Calculated properties

initially unpassivated NiAl(110) with nitrogen adsorbed to an areal density of 8.7 atoms/nm², 0.92 nm² cell
functional: r2SCAN+rVV10
remark: a rebuilt layer, which a real surface needn't reach; from a provisional projection
average ICOHP per intact Al–Ni backbond prior to modification, for raised surface Al coordinated to 3 added N: -1.56 eV
mean ICOHP after surface treatment for the intact aluminum–nickel back bonds of a lifted surface Al attached to 3 added N: -0.69 eV

AlHI adsorbed on the Al-terminated Ni2Al3(10-11) surface
functional: rev-vdW-DF2
remark: this method missed its lab check
formation energy from bulk Al and gaseous HI: -2.04 eV

Sc-substituted Zn0.67Mg0.33O in the zinc blende structure, 12.5% of cation sites, charge-balanced by empty cation sites (6.25% of cation sites), stress-free, one quasi-random Zn23Mg16Sc6O48 cell
functional: r2SCAN+rVV10
remark: not checked against measurements
ΔE relative to wurtzite: 17.9 meV per formula unit

10-cation-layer rutile (P42/mnm) TiO2(001) slab in vacuum, 2×2 cell, with 3 × (O added as a peroxide) on each face per 84 Å² cell
functional: r2SCAN+rVV10
remark: not checked against measurements
average bond length in cation layer 1 from the surface (averaged over both surfaces): 1.863 angstrom
average bond length in cation layer 2 from the surface (averaged over both surfaces): 1.928 angstrom
average bond length in cation layer 3 from the surface (averaged over both surfaces): 1.935 angstrom
average bond length in cation layer 4 from the surface (averaged over both surfaces): 1.944 angstrom
average bond length in cation layer 5 from the surface (averaged over both surfaces): 1.944 angstrom

individual Ti adatom on Cu(110) at +3% (tensile) in-plane biaxial strain
functional: r2SCAN+rVV10
remark: this method missed its lab check on metal adatoms; one such structure, met by chance
adsorption energy vs. the gas-phase atom in the incorporated or restructured geometry: -4.396 eV

monoclinic zirconium oxide, chlorine–magnesium complex (Cl_O–Mg_Zr), in its lowest form at each charge
functional: r²SCAN
remark: the supercell may bias an open shell's anisotropy; unreliable, as a carrier is only weakly bound; not checked against measurements
lowest principal value of the elastic dipole tensor for q = -2, E_F = E_VBM (positive = expansive): 3.3 eV
middle principal elastic dipole moment at charge -2, Fermi level at VBM (sign convention: positive expands the crystal): 12.8 eV
largest principal value of the elastic dipole tensor in charge state -2 with the Fermi level at the VBM (positive for lattice expansion): 18.1 eV

bare (111)-oriented Al, band of the skeletal bend at C bonded to O and Ru (mixed with the skeletal bend at Ru bonded to three Al and six C; symmetric Ru-C stretch of C bonded to O and Ru; the 2nd highest in wavenumber of 3 such; 2 modes per cell) at the reacting site after the step Ru(dmbd)(CO)3 → Ru(dmbd)(CO)2* + CO* (dmbd = 2,3-dimethylbutadiene), 1.1 nm² cell
functional: rev-vdW-DF2
remark: not checked against measurements; the product may have lower forms
IR band intensity per simulation cell (electric field along the surface normal): 14 km/mol

palladium monosilicide (PdSi) (Pnma, orthorhombic), isolated 0.56 nm thick (100) slab, 8 atomic layers, both faces Si-terminated and cut 0.97 Å above the next Pd layer, 300 K, current along [010]
functional: PBEsol + non-self-consistent spin-orbit coupling on rescaled r2SCAN geometries
remark: not checked against measurements
ballistic conductance per width G/W at -0.2 eV relative to the Fermi level: 3.09 G₀/nm
ballistic conductance per width G/W at -0.1 eV relative to the Fermi level: 2.93 G₀/nm
ballistic conductance per width G/W at +0.1 eV relative to the Fermi level: 3.21 G₀/nm
ballistic conductance per width G/W at +0.2 eV relative to the Fermi level: 3.59 G₀/nm

tantalum metal (Ta) (Im-3m, cubic), Fe in solid solution
functional: RPBE on r2SCAN geometries
remark: the same calculation in r2SCAN missed its lab check
Q_int (equilibrium, from the most stable site): 2.70 eV

Mo((CH3)3CN)2(N(CH3)2)2 adsorbed on Mo(321) precovered with 7.8 O per nm², 1.67 nm² cell
functional: rev-vdW-DF2
remark: the layer rearranges into a higher form than its reference, and a lower one may exist; it may split as it lands
shortest bond between an Mo atom of the adsorbate and an Mo atom of the surface: 2.50 angstrom
shortest N–Mo bond length between adsorbate and surface: 2.01 angstrom
largest C-C bond length inside the adsorbate: 1.54 angstrom
longest Mo-N bond length in the adsorbate: 2.25 angstrom
longest C-N bond length in the adsorbate: 1.52 angstrom

clean β-Si3N4(0001) slab, band of the umbrella of CH3 bonded to two Si (mixed with the rock of CH3 bonded to two Si; one mode per cell) at the reacting site after the step SiMe3(NMe2) → SiMe3* + NMe2*, 1.5 nm² cell
functional: r2SCAN+rVV10
remark: such values missed their lab check in r2SCAN+rVV10; the product may have lower forms
ν̃_harm: 982 cm-1
harmonic wavenumber with deuterium substituted for hydrogen: 786 cm-1

H interstitial near where SiO2 meets the (1-100) face of GaN, 0.1 Å into the amorphous SiO2 from interface 1, bonded to 1 O at charge +1, bonded to 1 Si at charge -1
functional: HSE06
remark: one site in one model; one charge is only metastable; the H stays a proton, with its electrons on the stack's own atoms; its depth differs with its charge; this method missed its lab check
(+1/0) charge transition level above the VBM of GaN: 3.47 eV
(+1/0) charge transition level below the CBM of GaN: -0.26 eV
(+1/0) charge transition level above the a-SiO2 VBM: 4.37 eV
trap level (+1/0) below E_C of a-SiO2: 3.10 eV

amorphous gallium-zinc oxide (1:5 Ga:Zn), O atom (bonded to 4 Zn; 3.64 Å from the defect) at interstitial H (charge +1; as a hydroxyl; nearest metals Zn at 2.4 Å, Zn at 2.4 Å, Zn at 2.5 Å, Zn at 2.6 Å and Zn at 2.8 Å)
functional: HSE06 on r2SCAN geometries
remark: such values missed their lab check; a learned potential made the glass; includes a lasting rearrangement of the glass
¹⁷O quadrupole coupling C_Q (eQV_zz/h): 1.51 MHz

near-surface H migration away from the bulk at Al-terminated θ-CuAl2(001), the most weakly bound atom of an adsorbed layer of 9.6 H atoms/nm² (7 per cell), with the others left on the surface, from its most stable site 2.15 to 5 Å deep to that up to 2.15 Å deep
functional: r2SCAN+rVV10 on rescaled rev-vdW-DF2 geometries
remark: not checked against measurements; a lower minimum on the inner side makes the barrier from there higher; the saddle leads to a state with another adatom moved; not the effective barrier, as the route passes a lower minimum that would trap the atom
E_TS − E_IS without zero-point energy: 0.39 eV

ordered Hf0.5Zr0.5O2 (Pc, monoclinic), silicon substituting for hafnium, net spin 1 μB at charge +1 and 0 μB at charge 0
functional: r²SCAN
remark: it has rearranged away from the named sites; this method missed its lab check
(+1/0) thermodynamic transition level above the valence band edge: 0.37 eV
(+1/0) thermodynamic transition level below the conduction band edge: 4.10 eV

*HCOOH → *CHOH + *O on CH2CHCH2*-precovered Ru(0001), 2.9 CH2CHCH2* nm⁻², 1.02 nm² cell
functional: harmonic transition-state theory on optB88-vdW//rev-vdW-DF2
remark: the same calculation in rev-vdW-DF2 missed its lab check on clean surfaces' barriers; an adsorbed state may be short-lived
log10 of the backward rate constant in site⁻¹ s⁻¹ at 300 °C and unit coverages: 4.1

dimerized Si(100)-(2×1) with one terminal Si-Br bond per dimer atom, etch step (*Si)2(*SiBr)SiBr + Cl2(g) → (*Si)2SiBrCl + *SiBrCl (Cl2 breaking the Si-Si dimer bond), 1.18 nm² cell
functional: HSE06-D3(BJ)//r2SCAN+rVV10
remark: not checked against measurements
initial-state adsorption energy E_ad (negative for binding): -0.21 eV
E(product) − E(separated reactants): -0.94 eV

amorphous indium-gallium oxide (1:1 In:Ga), Ga atom (bonded to 4 O; 2.71 Å from the defect) at an O vacancy holding one H (charge -1; as H on metal; the missing O was bonded to 3 In and 1 Ga; nearest metals In at 1.6 Å, Ga at 1.7 Å, In at 2.4 Å, In at 2.4 Å and Ga at 3.6 Å)
functional: r²SCAN
remark: such values missed their lab check; a learned potential made the glass; metals trap two of the electrons, and in HSE06 such forms are almost never as stable as charge +1
⁷¹Ga NMR quadrupolar coupling parameter C_Q: 16.4 MHz
asymmetry parameter of the nuclear quadrupole interaction: 0.58

F_O defect in a-In-Ga-Zn-O with a cation ratio of In:Ga:Zn = 3:1:2, mean over sites
functional: HSE06 (relaxed in HSE06)
remark: a learned potential made the glass; not checked against measurements; a lower hop is often missed; one hop doesn't show how mobile it is; the sites that gave a value needn't be typical
minimum hopping barrier E_b of F in charge state +1: 1.17 eV

cadmium(II) telluride (CdTe), phosphorus–vacancy complex (P_Te–V_Te), in its lowest form at each charge
functional: DD-r2SCAN
remark: not checked against measurements
relaxation volume of the defect with charge +1, electron chemical potential at the VBM: 9.1 Å^3
relaxation volume of the defect with charge +1, electron chemical potential at the CBM: 22.5 Å^3
biaxial strain coefficient of the defect formation energy ((001) plane, tensile positive), lowest value over all orientations, charge state +1, Fermi energy at the valence-band edge: -21 meV/%
largest (most positive) strain derivative of the formation energy among defect orientations, (001) biaxial tension, charge state +1, Fermi level at the valence band maximum: -13 meV/%
rate of change of the formation energy with uniaxial-stress tensile strain along [110], q = +1, Fermi energy at the valence band edge, lowest value over orientations: -14 meV/%
formation energy change per unit tensile strain under [110] uniaxial stress, highest value over orientations, q = +1, E_F at the valence band maximum: -6 meV/%

gallium(III) nitride (GaN), beryllium–fluorine complex (Be_Ga–F_N), net spin 1 μB at charge 0 and 0 μB at charge -1
functional: DD-r2SCAN
remark: one charge is never the lowest (negative U)
(0/−1) thermodynamic transition level above the valence band edge: 2.94 eV
(0/−1) thermodynamic transition level below the conduction band edge: 0.75 eV

clean, distorted cubic TaN(100) surface, surface N atom (bonded to 5 Ta, and to Si of the adsorbate; 0.5 Å below the adsorbate-free surface's top heavy atom) beside intact adsorbed trisilylamine, coverage 0.65 per nm²
functional: RPBE ΔSCF on r2SCAN+rVV10 geometries
remark: its lab check passed, but had no case like this; the thin slab distorts; the surface is metastable, as it has a lower form; the slab is probably too thin, so it may be 0.4 eV off; at best metastable, as a reacted form is lower; a bond of the surface opens
N 1s BE (vs. E_F, one-point calibration to experiment): 398.02 eV
binding energy offset of the nitrogen 1s photoemission peak from the substrate's own peak: -0.43 eV

amorphous In-Zn oxide (In:Zn = 2:1), Zn atom (bonded to 5 O at 1.86 to 2.39 Å), defect-free, quenched sample 7
functional: LAK on r2SCAN geometries
remark: such values missed their lab check; a learned potential made the glass
C_Q (e²qQ/h) of ⁶⁷Zn: -31.3 MHz

ruthenium monosilicide (RuSi) (Pm-3m, cubic), silicon vacancy (V_Si) diffusion, self-diffusion
functional: RPBE on r2SCAN geometries
remark: not checked against measurements; activation energies built on it missed their lab check
barrier to long-range 3D migration: 1.76 eV

N_O with added H near the a-Al2O3/a-In3GaZn2O8 interface, 6.9 Å into the amorphous In3GaZn2O8 from interface 1
functional: HSE06
remark: one site in one model; not checked against measurements
binding energy (positive if bound) relative to interstitial H 5.3 Å into the amorphous In3GaZn2O8, Fermi level at the CBM of amorphous In3GaZn2O8: 0.20 eV

amorphous Ga2O3, Ga atom (bonded to 4 O and 1 H; to 5 O without the defect; 1.74 Å from the defect) at an O vacancy holding two H (charge 0; as two H on metals; the missing O was bonded to 3 Ga; nearest metals Ga at 1.6 Å, Ga at 2.0 Å, Ga at 2.1 Å, Ga at 3.0 Å and Ga at 3.6 Å)
functional: r²SCAN
remark: such values missed their lab check; a learned potential made the glass
⁷¹Ga NMR quadrupolar coupling parameter C_Q: -8.4 MHz
asymmetry parameter of the nuclear quadrupole interaction: 0.68

gaseous IrF3, name: iridium trifluoride
functional: binary-encounter-Bethe (BEB) theory on G0W0 levels//ωB97X-D3(BJ)
remark: not checked against measurements
100 eV total electron ionisation (EI) cross-section: 9.10 Å²
200 eV total electron ionisation (EI) cross-section: 8.11 Å²
500 eV total electron ionisation (EI) cross-section: 5.26 Å²
1000 eV total electron ionisation (EI) cross-section: 3.33 Å²

missing oxygen atom in amorphous In-Ga oxide with an In-to-Ga atomic ratio of 1:2, 180-atom sample no. 3
functional: HISS
remark: a learned potential made the glass; not checked against measurements
E_m (long-range, from the deepest site), q = +2: 1.60 eV

m-hafnium dioxide, nitrogen–nitrogen complex (N_O–N_O), on the O site with 3 Hf neighbours at a mean 2.08 Å and the O site with 3 Hf neighbours at a mean 2.08 Å, net spin 2 μB at charge +2 and 1 μB at charge +1
functional: r²SCAN
remark: the spin is unsure; such values missed their lab check
spectral width of the emission at T = 0 K (e⁻ capture, initial q = +2): 0.53 eV

4H-SiC (P63mc), Au on Si's site, 4H polytype, charge +1, spin 1, on the hexagonal site of Si, about Cs symmetry, nucleus: Si with 4 C at 1.86 to 1.89 Å, 3.78 Å from the atom with the most spin, mean of 2 alike
functional: HSE06
remark: the ground state is unsure; the isotropic part lacks core polarization
²⁹Si a_iso: 9.98 MHz
²⁹Si anisotropic HFCC A_aniso (A∥ = A_iso + 2A_aniso): -0.17 MHz

aqueous Si(OH)3-OSiH3 + H3PO4 reaction (Si–O cleavage, SiO2 cluster model), 1 further explicit water, etchant at 1 mol/L, associative path
functional: r2SCAN-D4/SMD//B3LYP-D4
remark: this method missed its lab check; the change with temperature is unreliable
log₁₀(k_TST/s⁻¹) per bond (80 °C, [etchant] = 1 M): 1.4
log₁₀(k_TST/s⁻¹) per bond (160 °C, [etchant] = 1 M): 1.5

intermediate species in Si–O bond rupture via F⁻ attack on Si(OH)2F-OSiH3 (a molecular model of SiO2) in aqueous medium, 6 further explicit waters, etchant at 1 mol/L, associative path; at this point: adduct
functional: ωB97M-V/SMD//B3LYP-D4
WBI of the Si–O bond to the leaving group: 0.67
IAO-derived charge of the silicon center: 1.93 e
IAO atomic charge on the departing O atom: -1.03 e